First-principles data

According to DFT (r2SCAN), MgAl2S4 (Imma) has a shallow-donor binding energy in the hydrogenic effective-mass approximation of 49.0 meV, a donor Bohr radius of 13.6 angstrom and an ε_static (point-charge screening) of 10.7.